We ran r2SCAN+rVV10 on the K<sub>4</sub>HgAs<sub>2</sub>(10-14) surface in R-3m (top layer K, then As, from the bulk band edges) and found that its ionisation energy is 2.80 eV.
When copper at an interstitial site (Cu<sub>i</sub>) in cerussite (PbCO<sub>3</sub>) in Pnma (in the growth that favours it most) is calculated with r2SCAN with HSE06 band edges, the formation energy with the Fermi level at midgap is 1.25 eV.
We ran r2SCAN+rVV10 with HSE06 band edges on a substitutional fluorine impurity at the selenium site (F<sub>Se</sub>) in CaYCuTeSe<sub>2</sub> in Cmcm (in the growth that favours it most) and found that its formation energy (charge +1, Fermi level at VBM) is 1.16 eV, its formation energy (charge 0, Fermi level at VBM) is 2.58 eV and its formation energy (charge -1, Fermi level at VBM) is 4.07 eV.
We ran r2SCAN on F on O's site next to Mg on Ti's site in anatase TiO2 in I41/amd and found that its lowest energy found relative to the nearest-neighbour configuration for defects 3.87 Å apart in charge state -1 is 0.37 eV, its lowest energy found relative to the nearest-neighbour configuration for defects 4.24 Å apart in charge state -1 is 0.40 eV and its lowest energy found relative to the nearest-neighbour configuration for defects 4.27 Å apart in charge state -1 is 0.22 eV.
When CaCl2-type PtO<sub>2</sub> is calculated with r2SCAN, the cell volume per atom is 10.7 Å³ per atom.
We ran r2SCAN with HSE06 band edges on Cl on S's site in Sr2P2S6 in P21/c (site 4e at 0.36 0.5 0.26, in the growth that favours it most) (remark: further charges may be stable) and found that its formation energy (charge +1, Fermi level at VBM) is -0.54 eV, its formation energy (charge 0, Fermi level at VBM) is 1.55 eV and its formation energy (charge -1, Fermi level at VBM) is 3.69 eV.
We ran r2SCAN+rVV10 with HSE06 band edges on a selenium vacancy defect (Vac<sub>Se</sub>) in rock salt PbSe (in the growth that favours it most) (remark: further charges may be stable) and found that its formation energy (charge +2, Fermi level at VBM) is 0.14 eV, its formation energy (charge +1, Fermi level at VBM) is 0.74 eV and its formation energy (charge 0, Fermi level at VBM) is 1.33 eV.
When the Ba<sub>3</sub>Ru<sub>2</sub>IrO<sub>9</sub>(10-11) surface in R-3m (top layer Ba, then O and, on the other side, top layer BaO, then Ba) is calculated with r2SCAN, the mean specific surface energy is 0.84 J/m^2 and the mean direction-averaged surface stress (tensile positive) is 0.4 N/m.
We ran r2SCAN+U on the α-MnMoO<sub>4</sub>(110) surface in C2/m (top layer O, then O and Mn<sub>2</sub>O<sub>4</sub>, from the bulk band edges) and found that its conduction band minimum below the vacuum level is 3.18 eV.
We ran r2SCAN+rVV10 with HSE06 band edges on Te on Se's site in Cd3Te2Se in Cc (in the growth that favours it most) and found that its formation energy with the Fermi level at midgap is 0.04 eV.
We ran HSE06 on Cl on O's site next to Si on Ga's site in beta-Ga2O3 in C2/m and found that its E<sub>bind</sub> (Fermi level at the host's own trapped hole's level, positive = bound) is -1.16 eV, its E<sub>bind</sub> (Fermi energy at mid-gap, positive = bound) is -1.16 eV, its E<sub>bind</sub> (Fermi energy at the conduction band edge, positive = bound) is -1.16 eV and its E<sub>bind</sub> (neutral defects, positive = bound) is -1.16 eV.
When a neutral boron vacancy defect (Vac<sub>B</sub>) in MoAlB MAB phase in Cmcm (B-rich) is calculated with r2SCAN, the ΔE<sub>f</sub> is 1.07 eV.
We ran HSE06 on PdSe2 in P21/c and found that its computed single-layer band gap is 2.27 eV.
We ran HSE06 on the SrGa<sub>2</sub>Sb<sub>2</sub>O<sub>7</sub>(0001) surface in R32 (top layer half a plane of Sr, then 3 O, from the bulk band edges) and found that its ionisation energy is 5.25 eV.
When the EuDyCuS<sub>3</sub>(001) surface in Pnma (top layer half a plane of Eu, then S) is calculated with r2SCAN (remark: 4f levels left out), the computed surface gap is 0.05 eV.
We ran r2SCAN with HSE06 band edges on hydrogen at an interstitial site (H<sub>i</sub>) in CsLiCN<sub>2</sub> in P2/c (in the growth that favours it most) and found that its formation energy with the Fermi level at midgap is 1.74 eV.
When chromium at an interstitial site (Cr<sub>i</sub>) in InSb (in the growth that favours it most) is calculated with r2SCAN+rVV10 with HSE06 band edges (remark: further charges may be stable), the formation energy with the Fermi level at midgap is 1.17 eV.
We ran HSE06 on a substitutional arsenic impurity at the germanium site (As<sub>Ge</sub>) in cristobalite-like GeSe<sub>2</sub> in I-42d and found that its transition level ε(+/0) measured from the VBM is 1.23 eV, its transition level ε(+/0) measured down from the CBM is 1.23 eV, its transition level ε(0/−) measured from the VBM is 1.28 eV and its transition level ε(0/−) measured down from the CBM is 1.18 eV.
We ran r2SCAN+rVV10 with HSE06 band edges on an antimony vacancy defect (Vac<sub>Sb</sub>) in GaAl<sub>2</sub>Sb<sub>3</sub> in Cc (site 4a at 0.12 0.08 0.37) (remark: further charges may be stable) and found that its zero-phonon energy for electron capture at a centre of charge -2 is 0.88 eV, its lattice relaxation energy for electron capture by the -2 charge state is 0.30 eV, its mean phonon energy E<sub>ph</sub> for capture of an electron by the -2 charge state is 18 meV, its lower bound on the Huang–Rhys factor S for electron capture in charge state -2 is 16.6, its classical electron capture barrier ΔE<sub>b</sub> (initial charge -2) is 0.27 eV and its peak photon energy emitted if electron capture by the -2 charge state is radiative is 0.57 eV.
We ran r2SCAN with HSE06 band edges on interstitial O in Lu3B5O12 in Pmna and found that its no. of unpaired electrons for defect charge +2 is 0.00, its no. of unpaired electrons for defect charge +1 is 1, its no. of unpaired electrons for defect charge 0 is 0.00, its no. of unpaired electrons for defect charge -1 is 1 and its no. of unpaired electrons for defect charge -2 is 0.00.
When a neutral Ge vacancy in Co2MnGe in Fm-3m (Ge-rich) is calculated with r2SCAN (remark: ends as Co on Ge's site beside a vacancy of Co), the E<sub>f</sub> (unrelaxed) is 4.50 eV and the total magnetic moment change ΔM is 2.3 μ_B.
We ran r2SCAN+U on a statistically disordered mixed crystal of LaTi<sub>x</sub>Ga<sub>1−x</sub>O<sub>3</sub> (x = 0.25) in Pnma and found that its cell volume per atom is 12.0 Å³ per atom.
When a substitutional calcium impurity at the cesium site (Ca<sub>Cs</sub>) in CsOH·2H<sub>2</sub>O in Pca2<sub>1</sub> (site 4a at 0.15 0.4 0.39, in the growth that favours it most) is calculated with r2SCAN with HSE06 band edges (remark: further charges may be stable), the formation energy with the Fermi level at midgap is 1.43 eV.
When a statistically disordered mixed crystal of FeCo<sub>1−x</sub>Si<sub>x</sub> (x = 0.5) in Pm-3m is calculated with r2SCAN, the mixing energy per atom (ΔE<sub>mix</sub>) is 121.2 meV/atom, the interaction parameter Ω is 0.970 eV per shared site, the net magnetic spin moment μ<sub>spin</sub> is 1.50 μ_B/atom, the mass density is 7.41 g/cm³ and the deviation from Vegard's law, (V − V<sub>Vegard</sub>)/V<sub>Vegard</sub> is 3.4 %.
When a substitutional strontium impurity at the silver site (Sr<sub>Ag</sub>) in Ag<sub>3</sub>PSe<sub>4</sub> in Pmn2<sub>1</sub> (site 2a at 0 0.16 0, in the growth that favours it most) is calculated with r2SCAN with HSE06 band edges, the formation energy with the Fermi level at midgap is 1.31 eV.
We ran r2SCAN+rVV10 on the LiHSO<sub>4</sub>(010) surface in P2<sub>1</sub>/c (top layer Li (out of LiO), then O (out of LiO) and O, from the bulk band edges) and found that its conduction band minimum below the vacuum level is 1.00 eV.
We ran HSE06 on a substitutional nitrogen impurity at the oxygen site (N<sub>O</sub>) in Rb<sub>2</sub>Cd(SeO<sub>3</sub>)<sub>2</sub> in R-3m and found that its transition level ε(+/0) measured from the VBM is 0.89 eV, its transition level ε(+/0) measured down from the CBM is 4.56 eV, its transition level ε(0/−) measured from the VBM is 2.36 eV and its transition level ε(0/−) measured down from the CBM is 3.09 eV.
When a dilute Ge solute in fluorite-type CoSi2 in Fm-3m is calculated with r2SCAN (remark: it replaces Si), the enthalpy of solution at saturation is 0.53 eV and the volume change ΔV is 2.8 Å³ per solute atom.
We ran DD-RSH-CAM on hydrogen at an interstitial site (H<sub>i</sub>) in InSiTe<sub>3</sub> in P-31m and found that its transition level ε(+/−) measured from the VBM is 0.87 eV and its transition level ε(+/−) measured down from the CBM is 0.17 eV.
We ran r2SCAN on the YPtSn(0001) surface in P-62m (top layer Pt<sub>2</sub>Sn<sub>3</sub>, then Y<sub>3</sub>Pt) and found that its WF is 4.76 eV.
When the (010) surface of Eu2Co(SO4)2(TeO3)2 in P-1 (ending in 2 O over O) is calculated with r2SCAN, the surface formation energy is 0.33 J/m^2.
We ran HSE06 on a substitutional magnesium impurity at the scandium site (Mg<sub>Sc</sub>) in ScTaO<sub>4</sub> in Pnc2 (remark: further charges may be stable) and found that its transition level ε(+/−) measured from the VBM is 0.98 eV and its transition level ε(+/−) measured down from the CBM is 4.26 eV.